Computed values

orthorhombic CBr₃F (Pnma)
functional: r2SCAN+rVV10
lattice energy: 55.1 kJ/mol

SiF4 (I-43m)
functional: r2SCAN+D4
lattice energy: 40.1 kJ/mol
lattice energy without the dispersion term: 22.7 kJ/mol

monoclinic SiH₄ (P2₁/c)
functional: r2SCAN+D4
lattice energy: 18.0 kJ/mol

trigonal POF₃ (P3̄m1)
functional: r2SCAN+D4
lattice energy: 48.1 kJ/mol

monoclinic AlBr₃ (P2₁/c)
functional: r2SCAN+D4
lattice energy: 81.0 kJ/mol

AsCl5 (Pmmn)
functional: r2SCAN+D4
lattice energy: 58.0 kJ/mol

triclinic HgC₄F₆ (P1̄)
functional: r2SCAN+D4
lattice energy: 80.9 kJ/mol